According to hybrid DFT (HSE06), Pt incorporated on the Ge sublattice (PtGe) in cristobalite-type GeO₂ (#92) (1/8 substitution) has a length of lattice vector a of 5.077 Å, a unit-cell edge length c of 7.651 Å, an avg. dopant–NN distance (4 neighbors) of 1.895 Å and a relative change in mean atomic volume of 3.587 %.

According to DFT (r2SCAN), the (101) surface of MnFe2Al3 (P4/mmm) (10.8 Å film) has a surface energy γ of 1.89 J m⁻².

At the DFT (LDA) level, Te incorporated on the As sublattice (TeAs) in K₃BAs₂ (#15) (1/8 substitution) (remark: doubtful: it includes the strain energy of another functional's geometry) shows a substitution energy E_sub of 0.59 eV.

At the DFT-PBEsol level, Pd3Au3Ag (P63/m) (remark: doubtful: the average over energy may be far from the value at the Fermi level itself, and can even change the other way) shows a DOS within ~0.4 eV of E_F of 0.780 states/eV per atom.

According to optB86b-vdW, a 2D slab of HfSTe (#156) (1L) has a computed band gap of 0.00 eV.

At the DFT (r2SCAN) level, a 2D slab of Mg₂MnCl₆ (#12) (1L) shows an IP of 6.92 eV.

According to DFT (r2SCAN), La₂IrAu₃Al₄ (#21) has a length of lattice vector a of 6.192 Å, a cell parameter along the b axis of 6.239 Å and a unit-cell edge length c of 10.47 Å.

According to DFT (LDA), a neutral vacant S site (VS) in NaFeS₂O₈ (#12) (36-atom simulation cell, with respect to the elemental phases) (remark: not the ground state; doubtful: it includes the strain energy of another functional's geometry) has a formation enthalpy of 7.86 eV.

According to BLYP, Mn incorporated on the Cu sublattice (MnCu) (site 1 of 2) in LaCu₆In₆ (#12) (1/12 substitution) has a DOS within ~0.4 eV of E_F of 0.357 states/eV per atom, a spin polarization near E_F of -18.05 %, a total magnetic moment per cell of 3.634 μ_B and a highest spin moment of any atom of 3.691 μ_B.

According to hybrid DFT (HSE06), SrPt₃ (#166) has a DOS within ~0.4 eV of E_F of 0.447 states/eV per atom.

According to HISS, the La₅NiTe₂(100) surface (#55) (12.1 Å thick layer) has a DOS within ~0.2 eV of E_F of 0.957 states/eV per atom.

At the hybrid DFT (HSE06) level, omega-phase Ti shows a DOS within ~0.4 eV of E_F of 0.637 states/eV per atom.